Relaxed structures from a DFT study of an N vacancy near the interface of Al2SiO5 on GaN(0001)

They can include metastable forms and reference structures, such as a clean host or a free molecule. Learned potentials proposed many of the starting structures, and made any amorphous part.

A periodic cell (Al30Ga75H4N74O76Si15, charge +3), relaxed in HSE06:
274
Lattice="11.4785 0 0 -0.4415 11.47 0 0.5053 -0.5656 23.5528" pbc="T T T"
N 4.926 6.297 0
N 3.568 0.942 0.055
N 0.451 1.681 0.108
N 2.67 3.983 0.104
N 8.04 5.555 0.091
N 10.257 7.848 0.086
N 7.207 8.607 0.084
N 0.965 10.147 0.069
N 9.357 10.876 0.112
Ga 5.364 1.508 0.508
Ga 3.585 7.551 0.544
Ga 8.441 0.714 0.557
Ga 7.544 3.749 0.591
Ga 4.479 4.528 0.596
Ga 1.386 5.324 0.626
Ga 9.84 6.015 0.63
Ga 6.661 6.829 0.649
Ga 5.813 9.829 0.588
Ga 2.787 10.572 0.614
Ga 2.229 2.212 0.716
Ga 10.681 3.022 0.696
Ga 0.56 8.338 0.673
Ga 8.913 9.083 0.749
Ga -0.355 11.388 0.747
N 8.448 0.692 2.525
N 5.379 1.457 2.497
N 7.573 3.749 2.549
N 3.59 7.573 2.549
N 2.275 2.204 2.645
N 10.67 2.991 2.631
N 4.492 4.507 2.57
N 1.401 5.307 2.589
N 9.799 6.045 2.589
N 6.696 6.816 2.605
N 0.536 8.342 2.612
N 5.82 9.889 2.552
N 2.735 10.63 2.582
N 8.922 9.106 2.666
N -0.369 11.388 2.667
Ga 6.69 0.191 3.191
Ga 3.627 0.935 3.21
Ga 8.889 2.476 3.196
Ga 5.81 3.238 3.181
Ga 2.726 4.015 3.198
Ga 11.122 4.781 3.229
Ga 8.021 5.537 3.2
Ga 4.919 6.303 3.183
Ga 1.861 7.073 3.242
Ga 10.25 7.822 3.245
Ga 7.13 8.601 3.219
Ga 4.055 9.348 3.19
Ga 0.981 10.122 3.249
Ga 9.33 10.9 3.249
Ga 0.509 1.709 3.267
N 6.701 0.183 5.165
N 3.617 0.94 5.195
N 0.519 1.702 5.223
N 8.905 2.469 5.159
N 5.818 3.237 5.151
N 2.726 4.003 5.172
N 11.125 4.766 5.179
N 8.025 5.534 5.163
N 4.928 6.308 5.155
N 1.853 7.074 5.2
N 10.243 7.834 5.2
N 7.13 8.604 5.179
N 4.054 9.362 5.168
N 0.97 10.128 5.208
N 9.345 10.897 5.2
Ga 11.553 -0.086 5.832
Ga 8.465 0.696 5.807
Ga 5.388 1.461 5.78
Ga 2.287 2.226 5.794
Ga 10.667 2.987 5.795
Ga 7.587 3.747 5.773
Ga 4.496 4.527 5.764
Ga 1.409 5.285 5.792
Ga 9.796 6.038 5.78
Ga 6.693 6.814 5.779
Ga 3.625 7.584 5.81
Ga 0.531 8.346 5.826
Ga 8.896 9.105 5.801
Ga 5.808 9.867 5.812
Ga 2.735 10.616 5.816
N 7.596 3.737 7.742
N 4.499 4.531 7.732
N 9.813 6.026 7.73
N 6.699 6.814 7.746
N 11.548 -0.094 7.814
N 8.477 0.692 7.772
N 5.382 1.461 7.768
N 2.284 2.219 7.811
N 10.681 2.978 7.763
N 1.415 5.285 7.752
N 3.631 7.597 7.779
N 0.539 8.36 7.793
N 8.893 9.102 7.763
N 5.8 9.867 7.792
N 2.726 10.624 7.826
Ga 3.623 0.94 8.277
Ga 5.821 3.268 8.333
Ga 8.037 5.541 8.317
Ga 10.229 7.818 8.333
Ga 6.717 0.175 8.367
Ga 0.493 1.693 8.383
Ga 8.923 2.473 8.385
Ga 2.746 4.036 8.352
Ga 11.136 4.761 8.364
Ga 4.941 6.309 8.386
Ga 1.869 7.068 8.374
Ga 7.136 8.588 8.407
Ga 9.329 10.865 8.421
Ga 4.052 9.354 8.476
Ga 0.957 10.131 8.46
N 6.709 0.193 10.32
N 5.809 3.267 10.297
N 2.761 4.027 10.336
N 11.17 4.736 10.34
N 8.056 5.543 10.255
N 1.881 7.063 10.316
N 10.238 7.791 10.257
O 3.635 0.964 10.367
N 0.505 1.67 10.383
N 8.948 2.475 10.373
N 4.937 6.297 10.36
N 7.123 8.582 10.382
N 9.294 10.854 10.409
N 4.028 9.379 10.496
N 0.948 10.156 10.507
Ga 2.236 2.284 10.82
Ga 5.475 1.486 10.88
Ga 7.607 3.794 10.859
Ga 1.431 5.314 10.948
Ga 9.818 6.026 10.866
Ga 6.719 6.777 10.93
Ga 0.502 8.285 10.883
Ga 8.457 0.701 10.996
Ga 10.696 2.992 11.004
Ga 4.519 4.542 10.966
Ga 8.917 9.013 11.024
Ga 5.841 9.882 11.03
Ga 11.453 -0.094 11.055
Ga 3.612 7.535 11.087
Ga 2.708 10.589 11.187
H 9.183 8.778 12.534
O 0.419 7.82 12.643
O 2.296 2.172 12.691
O 7.558 3.787 12.707
O 9.788 5.571 12.701
O 6.83 6.37 12.718
O 5.47 1.733 12.753
O 5.913 10.289 12.781
O 3.197 -0.279 12.938
O 11.065 0.363 12.921
O 8.347 1.02 12.896
O 4.258 4.13 12.886
O 1.297 5.302 12.868
O 3.537 7.141 12.868
O 11.181 3.075 12.975
Al 3.928 2.335 13.348
Al 0.711 1.666 13.441
Al 7.136 2.226 13.412
Al 11.186 4.794 13.469
Al 8.193 5.375 13.539
Al 2.307 6.436 13.808
Al 9.516 0.183 13.993
Si 0.382 8.377 14.116
O 0.824 9.894 14.094
O 8.2 10.025 14.145
Si 6.464 10.017 14.244
Al 6.348 6.973 14.336
Si 2.038 10.906 14.362
Si 4.401 4.573 14.463
O 8.088 6.955 14.685
O 1.622 0.867 14.804
O 5.985 8.577 14.762
O 8.736 4.444 14.927
O 5.641 5.443 14.882
O 4.041 3.001 15.012
O 1.383 7.397 14.984
O 10.556 8.033 14.991
Al 8.839 8.494 15.019
O 7.013 2.449 15.066
O 3.103 5.37 15.087
O 11.209 5.205 15.218
O 6.563 -0.333 15.329
O 9.906 0.899 15.514
O 3.059 10.507 15.506
Si 9.801 4.754 16.021
Al 11.53 6.793 16.319
O 8.856 9.305 16.508
Al 1.212 0.916 16.648
Si 6.634 2.539 16.571
O 1.62 2.809 16.683
O 0.461 10.65 16.704
Al 3.555 2.389 16.805
O 10.162 3.366 16.821
O 5.279 1.666 16.875
Al 3.068 5.388 16.918
Al 6.329 -0.044 16.995
O 9.763 6.123 16.954
Al 9.544 1.363 17.153
Al 3.028 10.661 17.247
O 6.646 3.947 17.278
O 1.475 5.989 17.27
O 2.841 0.844 17.385
O 7.623 1.404 17.433
O 3.917 3.969 17.62
O 3.861 6.813 17.633
O 0.234 8.036 17.626
Al 0.252 3.191 17.689
O 6.725 6.833 17.806
O 11.348 1.389 17.937
Si 0.546 9.602 17.902
O 6.808 10.09 17.949
Si 8.393 9.66 17.964
O 4.561 10.827 18.041
O 2.205 9.303 18.082
O 9.471 -0.262 18.324
Al 8.459 6.672 18.27
Al 2.045 7.427 18.322
Si 5.292 6.96 18.537
Al 5.518 4.099 18.61
O 8.682 8.348 18.851
O 9.162 2.499 19.116
O 11.361 4.081 19.112
O 8.846 5.226 19.232
O 11.38 10.242 19.201
Al 10.868 0.181 19.312
O 4.997 8.342 19.317
Al 5.553 10.018 19.264
Al 7.546 1.766 19.463
O 5.253 5.603 19.487
O 6.158 2.81 19.613
Si 9.788 3.998 19.564
O 2.028 6.984 19.951
O 7.112 0.137 20.064
O 10.682 0.932 20.951
O 5.328 10.044 21.097
O 10.131 3.719 21.189
O 7.745 2.151 21.29
O 1.419 2.581 21.333
O 2.295 4.751 21.285
O 7.996 9.803 21.341
O 1.714 -0.358 21.35
O 4.6 2.676 21.416
Si 2.338 6.394 21.43
O 9.35 7.251 21.352
O 6.308 7.498 21.378
O 2.867 9.029 21.376
Si 6.225 2.993 21.535
O 6.629 4.539 21.462
O 0.295 6.052 21.47
O 3.983 6.706 21.481
Al 4.555 8.457 21.542
O 0.178 8.665 21.485
Si 6.743 10.779 21.529
Al 0.454 4.237 21.577
Al 5.587 5.908 21.571
Al 9.47 2.124 21.689
Al 7.896 8.098 21.748
Al 0.84 1.017 21.816
Al 3.037 3.248 21.812
Si 1.474 9.6 21.848
Si 10.842 7.32 21.885
H 4.014 0.375 22.589
H 8.498 5.01 22.625
H 9.868 10.234 22.647
N 7.173 -0.329 23.276
N 6.306 2.706 23.409
N 2.277 6.539 23.365
N 9.446 1.933 23.524
N 11.651 4.178 23.512
N 4.595 8.756 23.509

A periodic cell (Al30Ga75H4N74O76Si15, charge +2, net moment 1 μB), relaxed in HSE06:
274
Lattice="11.4785 0 0 -0.4415 11.47 0 0.5053 -0.5656 23.5528" pbc="T T T"
N 3.567 0.932 0.042
N 0.444 1.671 0.092
N 2.661 3.971 0.089
N 8.033 5.546 0.08
N 10.254 7.838 0.077
N 7.206 8.597 0.077
N 0.965 10.14 0.058
N 9.356 10.868 0.103
Ga 5.36 1.502 0.507
Ga 3.584 7.541 0.537
Ga 8.444 0.708 0.562
Ga 7.533 3.744 0.59
Ga 4.469 4.521 0.586
Ga 1.373 5.309 0.609
Ga 9.837 6.002 0.616
Ga 6.656 6.82 0.641
Ga 5.812 9.817 0.588
Ga 2.787 10.562 0.604
Ga 2.224 2.2 0.702
Ga 10.675 3.015 0.683
Ga 0.557 8.33 0.661
Ga 8.912 9.075 0.741
Ga -0.356 11.379 0.737
N 8.449 0.684 2.521
N 5.377 1.45 2.487
N 7.569 3.741 2.542
N 3.588 7.564 2.535
N 5.82 9.881 2.544
N 2.272 2.195 2.626
N 10.667 2.983 2.615
N 4.487 4.499 2.555
N 1.395 5.297 2.568
N 9.797 6.035 2.573
N 6.694 6.807 2.591
N 0.535 8.333 2.596
N 2.734 10.622 2.567
N 8.921 9.098 2.653
N -0.37 11.379 2.652
Ga 6.689 0.184 3.185
Ga 3.624 0.927 3.202
Ga 8.888 2.469 3.192
Ga 5.805 3.231 3.176
Ga 2.721 4.005 3.187
Ga 11.119 4.772 3.22
Ga 8.019 5.53 3.193
Ga 4.917 6.293 3.174
Ga 1.858 7.061 3.228
Ga 10.248 7.812 3.233
Ga 7.129 8.591 3.212
Ga 4.052 9.339 3.183
Ga 0.981 10.114 3.239
Ga 9.33 10.891 3.243
Ga 0.507 1.701 3.256
N 6.702 0.177 5.148
N 8.906 2.462 5.147
N 5.817 3.231 5.137
N 8.025 5.527 5.15
N 4.928 6.296 5.137
N 3.617 0.934 5.173
N 0.517 1.696 5.202
N 2.724 3.995 5.151
N 11.124 4.757 5.165
N 1.851 7.061 5.178
N 10.24 7.825 5.182
N 7.132 8.594 5.164
N 4.053 9.353 5.152
N 0.969 10.121 5.191
N 9.343 10.889 5.186
Ga 11.551 -0.089 5.821
Ga 8.464 0.688 5.803
Ga 5.386 1.454 5.773
Ga 2.286 2.218 5.788
Ga 10.669 2.978 5.791
Ga 7.587 3.74 5.767
Ga 4.492 4.517 5.758
Ga 1.409 5.274 5.786
Ga 9.797 6.03 5.773
Ga 6.691 6.805 5.773
Ga 3.624 7.571 5.795
Ga 0.531 8.335 5.809
Ga 8.896 9.097 5.794
Ga 5.811 9.861 5.798
Ga 2.736 10.614 5.809
N 5.387 1.458 7.742
N 7.602 3.732 7.725
N 4.495 4.519 7.714
N 1.416 5.272 7.738
N 9.816 6.017 7.715
N 6.696 6.805 7.732
N 8.895 9.096 7.75
N 11.544 -0.093 7.788
N 8.479 0.685 7.761
N 2.282 2.213 7.779
N 10.684 2.969 7.752
N 3.63 7.577 7.75
N 0.537 8.346 7.761
N 5.809 9.863 7.763
N 2.73 10.624 7.801
Ga 3.627 0.946 8.289
Ga 5.823 3.265 8.326
Ga 8.039 5.535 8.309
Ga 10.231 7.811 8.323
Ga 6.714 0.172 8.358
Ga 0.503 1.687 8.386
Ga 8.927 2.466 8.381
Ga 2.746 4.019 8.36
Ga 11.138 4.75 8.359
Ga 4.938 6.291 8.387
Ga 1.868 7.058 8.359
Ga 7.135 8.581 8.398
Ga 4.058 9.339 8.439
Ga 0.953 10.123 8.427
Ga 9.333 10.861 8.419
N 8.063 5.543 10.24
N 10.23 7.779 10.241
N 6.707 0.191 10.305
O 3.666 1.049 10.294
N 5.83 3.281 10.272
N 2.754 4.016 10.329
N 11.171 4.724 10.332
N 1.874 7.055 10.296
N 0.514 1.664 10.378
N 8.956 2.47 10.363
N 4.939 6.268 10.35
N 7.125 8.575 10.363
N 4.059 9.326 10.418
N 0.907 10.13 10.422
N 9.296 10.851 10.406
Ga 7.613 3.795 10.844
Ga 5.481 1.506 10.87
Ga 2.252 2.274 10.871
Ga 1.438 5.305 10.932
Ga 9.823 6.018 10.852
Ga 6.715 6.769 10.919
Ga 0.496 8.283 10.856
Ga 11.467 -0.101 11.049
Ga 8.452 0.696 10.987
Ga 10.708 2.977 11.01
Ga 4.517 4.513 11.003
Ga 8.913 9.006 11.013
Ga 5.832 9.877 11.009
Ga 3.618 7.518 11.056
Ga 2.702 10.516 11.174
H 9.145 8.764 12.527
O 0.38 7.928 12.631
O 5.544 1.814 12.711
O 2.28 2.098 12.719
O 7.62 3.807 12.694
O 9.816 5.579 12.69
O 6.86 6.374 12.708
O 4.231 4.14 12.845
O 1.291 5.343 12.849
O 3.53 7.176 12.842
O 5.938 10.267 12.764
O 11.076 0.329 12.947
O 8.364 1.036 12.884
O 11.198 3.064 12.998
Al 7.161 2.258 13.395
Al 0.719 1.63 13.497
Al 3.936 1.934 13.496
Al 11.205 4.795 13.459
Al 8.224 5.386 13.518
O 3.702 0.229 13.739
Al 2.343 6.429 13.798
Al 9.506 0.196 13.989
O 1.179 9.946 13.983
Si 0.502 8.499 14.09
Si 6.451 10 14.241
O 8.194 10.045 14.154
Al 6.367 6.945 14.335
Si 4.39 4.511 14.401
O 8.131 6.979 14.662
O 5.984 8.55 14.745
Si 2.185 11.007 14.675
O 5.628 5.408 14.844
O 8.742 4.47 14.932
O 1.527 0.865 14.964
O 4.027 2.97 15.011
O 1.42 7.427 14.954
O 10.651 8.227 14.98
Al 8.889 8.524 14.98
O 7.029 2.428 15.063
O 3.112 5.352 15.067
O 11.207 5.27 15.199
O 6.08 11.099 15.342
O 9.86 0.921 15.519
O 2.972 10.344 15.878
Si 9.809 4.812 16.015
Al 0.092 6.852 16.271
O 8.84 9.269 16.507
Si 6.608 2.529 16.554
Al 1.173 0.941 16.76
Al 3.524 2.418 16.82
O 1.609 2.844 16.754
O 10.172 3.443 16.845
O 0.406 10.671 16.824
O 5.247 1.657 16.86
Al 3.083 5.419 16.886
O 9.765 6.19 16.934
Al 6.253 -0.05 16.997
Al 9.499 1.36 17.154
O 6.63 3.936 17.267
O 1.485 6.015 17.252
O 7.584 1.402 17.444
O 2.801 0.9 17.524
O 3.917 3.998 17.619
O 3.853 6.846 17.643
O 0.258 8.044 17.634
Al 2.982 10.708 17.55
Al 11.712 3.238 17.727
O 6.713 6.847 17.788
Si 8.358 9.662 17.941
O 6.771 10.082 17.924
O 11.294 1.423 17.978
Si 0.491 9.605 18.004
Al 8.453 6.702 18.241
O 4.564 10.916 18.201
O 9.422 -0.248 18.297
Al 2.026 7.437 18.346
O 2.131 9.348 18.33
Si 5.289 6.98 18.535
Al 5.511 4.11 18.598
O 8.642 8.37 18.862
O 9.127 2.517 19.112
O 11.346 4.091 19.18
O 8.833 5.249 19.208
Al 10.791 0.191 19.323
O 5.009 8.357 19.334
Al 5.599 10.03 19.307
O 11.236 10.207 19.275
Al 7.517 1.759 19.446
O 5.262 5.617 19.482
O 6.134 2.808 19.606
Si 9.748 4.012 19.572
O 2.019 6.965 19.967
O 7.146 0.116 20.074
O 10.644 0.939 20.96
O 5.353 10.041 21.131
O 10.073 3.728 21.2
O 1.696 -0.368 21.332
O 7.716 2.137 21.285
O 1.402 2.566 21.31
O 2.291 4.733 21.274
O 9.351 7.246 21.34
O 4.584 2.647 21.414
Si 2.342 6.372 21.435
O 6.312 7.49 21.375
O 2.883 9.048 21.372
O 8.017 9.799 21.362
Si 6.206 2.98 21.528
Al 0.431 4.222 21.53
O 6.614 4.525 21.453
O 0.278 6.031 21.461
O 3.983 6.701 21.477
Al 4.561 8.454 21.536
O 0.197 8.639 21.479
Al 5.586 5.903 21.557
Si 6.766 10.776 21.553
Al 9.437 2.128 21.695
Al 7.9 8.09 21.744
Al 0.818 1.006 21.802
Al 3.021 3.228 21.8
Si 1.479 9.593 21.837
Si 10.843 7.306 21.877
H 4.02 0.366 22.577
H 8.493 4.996 22.614
H 9.857 10.228 22.64
N 7.18 -0.331 23.289
N 6.295 2.699 23.403
N 2.273 6.527 23.352
N 9.433 1.927 23.524
N 11.642 4.165 23.485
N 5.428 5.722 23.54
N 4.595 8.745 23.505

A periodic cell (Al30Ga75H4N74O76Si15, charge +1), relaxed in HSE06:
274
Lattice="11.4785 0 0 -0.4415 11.47 0 0.5053 -0.5656 23.5528" pbc="T T T"
N 3.577 0.926 0.044
N 0.456 1.662 0.066
N 2.688 3.961 0.099
N 8.063 5.552 0.093
N 10.27 7.847 0.077
N 7.225 8.604 0.071
N 0.983 10.137 0.054
N 9.367 10.87 0.093
Ga 8.447 0.722 0.514
Ga 5.376 1.496 0.499
Ga 7.563 3.734 0.562
Ga 4.502 4.514 0.587
Ga 1.41 5.296 0.638
Ga 9.863 6.007 0.627
Ga 6.684 6.823 0.646
Ga 3.628 7.537 0.551
Ga 5.838 9.838 0.577
Ga 2.804 10.559 0.608
Ga 2.231 2.192 0.702
Ga 10.678 3.002 0.661
Ga 0.574 8.332 0.667
Ga 8.926 9.081 0.743
Ga -0.345 11.38 0.728
N 8.457 0.691 2.495
N 5.386 1.449 2.485
N 7.587 3.742 2.53
N 3.608 7.564 2.547
N 5.836 9.886 2.542
N 2.28 2.195 2.628
N 10.677 2.982 2.607
N 4.502 4.5 2.561
N 1.418 5.297 2.592
N 9.814 6.042 2.584
N 6.711 6.813 2.602
N 0.55 8.335 2.601
N 2.746 10.62 2.571
N -0.36 11.381 2.647
N 8.934 9.103 2.658
Ga 6.701 0.192 3.183
Ga 3.636 0.929 3.205
Ga 8.896 2.47 3.19
Ga 5.822 3.23 3.173
Ga 2.743 4.001 3.202
Ga 11.132 4.771 3.222
Ga 8.034 5.527 3.197
Ga 4.936 6.288 3.186
Ga 1.874 7.065 3.24
Ga 10.261 7.819 3.244
Ga 7.142 8.598 3.222
Ga 4.071 9.343 3.188
Ga 0.99 10.118 3.244
Ga 9.335 10.902 3.239
Ga 0.515 1.702 3.258
N 6.703 0.193 5.148
N 5.822 3.233 5.135
N 4.939 6.291 5.15
N 3.621 0.937 5.173
N 0.523 1.7 5.207
N 8.907 2.468 5.151
N 2.738 3.996 5.168
N 11.133 4.766 5.171
N 8.035 5.529 5.158
N 1.861 7.068 5.189
N 10.253 7.835 5.194
N 7.14 8.604 5.178
N 4.066 9.357 5.157
N 0.972 10.127 5.196
N 9.344 10.9 5.188
Ga 11.554 -0.085 5.834
Ga 8.459 0.696 5.818
Ga 5.384 1.465 5.796
Ga 2.295 2.217 5.804
Ga 10.672 2.985 5.789
Ga 7.58 3.744 5.784
Ga 4.509 4.51 5.79
Ga 1.423 5.277 5.796
Ga 9.804 6.041 5.786
Ga 6.7 6.808 5.782
Ga 3.637 7.572 5.8
Ga 0.543 8.344 5.827
Ga 8.909 9.108 5.806
Ga 5.819 9.883 5.812
Ga 2.743 10.618 5.813
N 10.682 2.988 7.742
N 7.577 3.741 7.74
N 1.43 5.28 7.749
N 9.82 6.044 7.735
N 6.699 6.811 7.739
N 11.54 -0.089 7.807
N 8.458 0.698 7.776
N 5.355 1.477 7.757
N 2.283 2.213 7.79
N 4.509 4.507 7.753
N 3.642 7.572 7.75
N 0.554 8.361 7.785
N 8.911 9.107 7.765
N 5.814 9.901 7.775
N 2.731 10.616 7.792
Ga 3.614 0.928 8.34
Ga 8.039 5.537 8.326
Ga 6.676 0.232 8.427
Ga 0.497 1.703 8.384
Ga 8.918 2.489 8.371
Ga 5.819 3.241 8.438
Ga 2.753 4.014 8.381
Ga 11.145 4.767 8.354
Ga 4.941 6.286 8.405
Ga 1.885 7.066 8.379
Ga 10.255 7.836 8.359
Ga 7.135 8.599 8.378
Ga 4.067 9.335 8.427
Ga 9.316 10.881 8.441
Ga 0.967 10.141 8.455
O 3.489 0.878 10.304
N 8.948 2.51 10.318
N 11.177 4.763 10.32
N 8.077 5.553 10.259
N 1.9 7.062 10.316
N 10.289 7.833 10.299
N 7.113 8.596 10.324
N 6.626 0.303 10.363
N 0.482 1.697 10.358
N 5.831 3.253 10.395
N 2.757 3.996 10.356
N 4.938 6.268 10.368
N 4.065 9.323 10.385
N 9.27 10.879 10.434
N 0.954 10.174 10.476
Ga 9.838 6.055 10.841
Ga 2.237 2.238 10.881
Ga 7.611 3.786 10.906
Ga 1.452 5.308 10.936
Ga 6.718 6.79 10.888
Ga 0.565 8.316 10.925
Ga 5.831 9.934 10.936
Ga 11.463 -0.062 11.031
Ga 8.394 0.772 10.985
Ga 10.68 3.017 10.961
Ga 4.521 4.507 11.043
Ga 8.884 9.03 11.009
Ga 3.644 7.53 11.105
Ga 2.763 10.53 11.11
Ga 5.39 1.531 11.389
H 8.973 8.611 12.494
O 2.177 2.119 12.73
O 7.871 3.879 12.73
O 9.901 5.774 12.717
O 6.893 6.414 12.68
O 0.964 8.183 12.722
O 6.043 10.395 12.655
O 8.527 1.224 12.824
O 11.15 0.339 12.916
O 11.058 3.164 12.92
O 4.228 4.136 12.916
O 1.268 5.43 12.854
O 3.608 7.108 12.891
O 3.294 10.44 12.852
Al 0.607 1.777 13.518
Al 3.864 2.217 13.494
Al 11.212 4.862 13.46
Al 8.295 5.508 13.46
Al 9.572 0.214 13.826
Al 2.23 6.625 13.796
Al 8.274 2.629 13.974
O 8.231 10.163 14.005
Si 6.535 10.121 14.122
Si 0.58 8.791 14.158
Al 6.398 7.012 14.288
O 1.355 10.171 14.441
Si 2.875 10.791 14.355
Si 4.33 4.715 14.456
O 10.527 8.826 14.484
O 3.448 0.895 14.577
O 8.197 6.959 14.64
O 6.134 8.649 14.621
O 8.876 4.311 14.815
O 5.59 5.586 14.847
Al 8.853 8.614 14.808
O 6.893 2.481 14.967
O 1.211 7.519 15.047
O 4.085 3.205 15.101
O 3.002 5.487 15.095
O 6.554 -0.286 15.217
O 9.405 1.332 15.187
O 0.662 1.603 15.192
O 11.212 5.271 15.245
O 3.579 10.296 15.811
Si 9.822 4.761 16.026
O 8.626 9.3 16.344
Al 0.153 6.782 16.398
Si 6.633 2.457 16.518
Al 1.129 0.848 16.605
Al 5.636 -0.369 16.661
Al 3.664 2.4 16.725
O 5.306 1.511 16.833
Al 9.489 1.495 16.947
O 10.147 3.397 16.868
O 1.772 3.497 16.925
O 9.664 6.108 16.911
O 0.802 10.597 16.882
Al 2.799 5.042 16.954
O 6.582 3.898 17.195
O 2.74 0.985 17.292
O 1.477 6.175 17.407
O 11.18 8.164 17.354
Al 2.682 10.621 17.372
O 7.77 1.649 17.457
Al 0.271 3.253 17.727
O 4.006 3.881 17.728
O 3.894 6.602 17.691
O 6.717 6.777 17.745
O 11.313 1.407 17.836
Si 8.16 9.721 17.775
O 6.55 10.136 17.764
Si 0.402 9.431 17.96
O 9.391 -0.235 18.104
Al 8.436 6.734 18.226
O 2.029 9.048 18.186
O 4.228 10.788 18.199
Si 5.323 6.891 18.526
Al 2.422 7.316 18.461
Al 5.559 4.082 18.589
O 8.49 8.462 18.742
Al 10.726 0.172 19.214
O 11.335 4.101 19.171
Al 5.454 10.045 19.213
O 11.215 10.21 19.171
O 8.863 5.315 19.255
O 4.969 8.3 19.258
Al 7.543 1.743 19.365
O 9.171 2.548 19.369
O 5.372 5.58 19.547
O 6.196 2.818 19.626
Si 9.772 4.078 19.652
O 7.124 0.085 19.966
O 2.059 6.95 20.058
O 10.671 0.908 20.878
O 5.351 10.024 21.067
O 1.72 -0.383 21.307
O 7.678 2.009 21.319
O 1.414 2.565 21.32
O 10.118 3.79 21.276
O 2.314 4.726 21.33
O 9.376 7.307 21.314
O 8.03 9.835 21.346
O 4.61 2.639 21.412
O 6.34 7.5 21.362
O 2.917 9.042 21.378
Si 6.241 2.946 21.513
O 6.688 4.489 21.499
Al 5.655 5.879 21.527
O 0.27 6.021 21.485
Si 2.408 6.355 21.51
O 4.041 6.684 21.511
O 0.225 8.64 21.464
Si 6.757 10.794 21.476
Al 9.436 2.132 21.566
Al 0.456 4.23 21.595
Al 4.598 8.444 21.558
Al 7.916 8.128 21.735
Al 0.82 0.988 21.759
Al 3.046 3.207 21.807
Si 1.507 9.587 21.832
Si 10.861 7.313 21.874
H 4.027 0.358 22.579
H 8.523 5.001 22.628
H 9.874 10.222 22.63
N 7.172 -0.341 23.25
N 9.458 1.928 23.448
N 6.313 2.691 23.416
N 2.306 6.524 23.381
N 11.679 4.169 23.529
N 5.465 5.718 23.543
N 4.619 8.745 23.512
